Computed values

When In2C3N6 (C2/m) is calculated with DFT (PBEsol), the elastic-constant Debye temperature TD is 392.7 K. We ran DFT (PBEsol) on GaKS4Si (No. 82) and found that its elastic-constant Debye temperature TD is 265.8 K. When Co2AlGe (cobalt aluminum germanide) (No. 225) is calculated with DFT (PBEsol), the elastic-constant Debye temperature TD is 497.3 K. When Mo4Mn5CrNi2 intermetallic (No. 12) is calculated with r2SCAN meta-GGA, the elastic-constant Debye temperature TD is 550.2 K. When Al3CoCu2HfLiSc (No. 6) is calculated with r2SCAN meta-GGA, the elastic-constant Debye temperature TD is 377.4 K. We ran DFT (PBEsol) on MoIrCo (P21/m) and found that its elastic-constant Debye temperature TD is 454.7 K. We ran DFT (PBEsol) on Mn2FeCo intermetallic (No. 44) and found that its elastic-constant Debye temperature TD is 523.4 K. When Rh5Ag intermetallic (No. 65) is calculated with r2SCAN meta-GGA, the elastic-constant Debye temperature TD is 406.1 K. When SrBa2YTe4 (strontium barium yttrium telluride) (No. 10) (constrained to the SrCa2YTe4 lattice) is calculated with DFT (PBEsol), the elastic-constant Debye temperature TD is 225.2 K. We ran r2SCAN meta-GGA on LaAg6Si2 (lanthanum silver silicide) (No. 123) (remark: doubtful) and found that its elastic-constant Debye temperature TD is 248.9 K. When YIn3C3 (P63/mmc) is calculated with DFT (PBEsol), the elastic-constant Debye temperature TD is 447.2 K. When NaTlIn2Cl4 (sodium thallium indium chloride) (No. 10) is calculated with DFT (PBEsol), the elastic-constant Debye temperature TD is 143.4 K. When LiYbSe2 (R-3m) (on the lattice of LiYbS2) is calculated with BEEF-vdW, the elastic-constant Debye temperature TD is 306.2 K. We ran r2SCAN meta-GGA on GeNSr2Zn (No. 11) and found that its elastic-constant Debye temperature TD is 287.1 K. We ran r2SCAN meta-GGA on ordered MgS0.25Se0.75 (No. 25) and found that its elastic-constant Debye temperature TD is 283.0 K. When NiAs-type PtSn (P63/mmc) is calculated with r2SCAN meta-GGA, the elastic-constant Debye temperature TD is 238.9 K. When Mn3Ag5 (P2/m) is calculated with MACE-MPA-0 (machine-learned potential), the elastic-constant Debye temperature TD is 237.7 K. We ran DFT (PBEsol) on UPdSn intermetallic (No. 191) and found that its elastic-constant Debye temperature TD is 244.7 K. When V2PdAu (P4/mmm) is calculated with HSEsol, the elastic-constant Debye temperature TD is 414.1 K. We ran DFT (PBEsol) on TiWCo5Pt intermetallic (No. 25) and found that its elastic-constant Debye temperature TD is 511.7 K. We ran r2SCAN meta-GGA on Hf4C3N (Cmmm) and found that its elastic-constant Debye temperature TD is 573.0 K. When ordered Sc0.2In0.6Al0.2N (No. 160) is calculated with r2SCAN meta-GGA, the elastic-constant Debye temperature TD is 437.9 K. When monoclinic C5Nb6 is calculated with DFT (PBEsol), the elastic-constant Debye temperature TD is 684.0 K. We ran DFT (PBEsol) on O6PbTeTi (No. 188) and found that its elastic-constant Debye temperature TD is 336.5 K. When Nb11Mo intermetallic (No. 65) is calculated with r2SCAN meta-GGA, the elastic-constant Debye temperature TD is 210.4 K. We ran DFT (PBEsol) on ordered YIn0.5Ga0.5CO (No. 156) and found that its elastic-constant Debye temperature TD is 493.7 K. When Si2Ge3C (Cm) is calculated with SevenNet-0 (machine-learned potential) (remark: doubtful: it relaxed to a cell whose proportions differ from the given one's by over 8%), the elastic-constant Debye temperature TD is 332.0 K. We ran DFT (PBEsol) on AlN2OTa (No. 99) (under an applied pressure of 10 GPa) and found that its elastic-constant Debye temperature TD is 433.9 K. When SrMnWO6 (strontium manganese tungsten oxide) (No. 149) is calculated with r2SCAN meta-GGA, the elastic-constant Debye temperature TD is 409.1 K. When SnCdS2 (tin cadmium sulfide) (No. 164) is calculated with r2SCAN meta-GGA, the elastic-constant Debye temperature TD is 262.1 K. We ran DFT (PBEsol) on alpha-P3N5 (C2/c) and found that its elastic-constant Debye temperature TD is 796.9 K. We ran DFT (PBEsol) on Mn2HfWO8 (manganese hafnium tungsten oxide) (No. 65) and found that its elastic-constant Debye temperature TD is 473.4 K.